Simulation summary

With r2SCAN meta-GGA, we obtain for a vacancy on the oxygen sublattice in baddeleyite (zirconia) (O site (4 × Zr, 2.15–2.27 Å), q = 0) (remark: the vacancy's electrons may be shared out unevenly) a Bader charge of one Zr atom 2.2 Å from the defect center (lower value of the 2 types at that distance) of 2.06 e, a Bader charge on a single Zr atom at 2.2 Å from the defect centre, the higher of 2 distinct values there of 2.40 e, a Bader charge of one Zr atom 2.3 Å from the defect center (lower value of the 2 types at that distance) of 2.43 e, a Bader charge on a single Zr atom at 2.3 Å from the defect centre, the higher of 2 distinct values there of 2.51 e, a Bader charge of one O atom 2.5 Å from the defect center (lower value of the 2 types at that distance) of -1.38 e and a Bader charge on a single O atom at 2.5 Å from the defect centre, the higher of 2 distinct values there of -1.32 e.